DFT results

crystal & symmetry & system & functional & remark & result \\
\hline
(010) orthorhombic PtSi surface & - & 7.3 Å film & DFT-PBE & - & density of states within about 0.2 eV of the Fermi energy 0.382 states/eV per atom \\
(100) orthorhombic Co₂Si surface & - & 7.3 Å film & DFT-PBE & - & density of states within about 0.2 eV of the Fermi energy 1.119 states/eV per atom; spin polarization near the Fermi level -43.09 %; largest atomic spin magnetic moment 1.480 μ_B \\
(112̄0) MoP surface & P6̄m2, hexagonal & 9.6 Å film & DFT-PBE & - & density of states within about 0.2 eV of the Fermi energy 0.876 states/eV per atom \\
FeS & P4/nmm, tetragonal & nanosheet, 5 layers & r²SCAN+rVV10 & doubtful & density of states within about 0.2 eV of the Fermi energy 0.446 states/eV per atom \\